We ran ωB97X-D3(BJ) on gaseous PCl2(NEtMe) (name: dichloro(ethylmethylamino)phosphine) and found that its shortest P-Cl distance (center to ligand) is 2.065 Å, its longest P-Cl distance (center to ligand) is 2.088 Å, its P-N distance is 1.652 Å, its Cl-P-Cl angle is 97 degrees, its smallest Cl-P-N angle is 102 degrees and its largest Cl-P-N angle is 103 degrees.
We ran ωB97X-D3(BJ) on gaseous PCl2(NHtBu)⁺ (doublet, cation of: (tert-butylamino)dichlorophosphine) (remark: the ion is at best metastable) and found that its shortest P-Cl distance (center to ligand) is 1.966 Å, its longest P-Cl distance (center to ligand) is 1.976 Å, its P-N distance is 1.613 Å, its Cl-P-Cl angle is 109 degrees, its smallest Cl-P-N angle is 107 degrees and its largest Cl-P-N angle is 113 degrees.
We ran ωB97X-D3(BJ) on gaseous PCl2(OSiMe3)⁺ (doublet, cation of: dichloro(trimethylsiloxy)phosphine) and found that its shortest P-Cl distance (center to ligand) is 1.956 Å, its longest P-Cl distance (center to ligand) is 1.968 Å, its P-O distance is 1.510 Å, its Cl-P-Cl angle is 109 degrees, its smallest Cl-P-O angle is 110 degrees and its largest Cl-P-O angle is 113 degrees.
When gaseous PCl2(NEtMe)⁻ (doublet, anion of: dichloro(ethylmethylamino)phosphine) is calculated with ωB97X-D3(BJ), the shortest P-Cl distance (center to ligand) is 2.368 Å, the longest P-Cl distance (center to ligand) is 2.530 Å, the P-N distance is 1.677 Å, the Cl-P-Cl angle is 163 degrees, the smallest Cl-P-N angle is 93 degrees and the largest Cl-P-N angle is 94 degrees.
When gaseous PCl2(NEt2) (name: dichloro(diethylamino)phosphine) is calculated with ωB97X-D3(BJ), the shortest P-Cl distance (center to ligand) is 2.068 Å, the longest P-Cl distance (center to ligand) is 2.088 Å, the P-N distance is 1.647 Å, the Cl-P-Cl angle is 97 degrees, the smallest Cl-P-N angle is 102 degrees and the largest Cl-P-N angle is 104 degrees.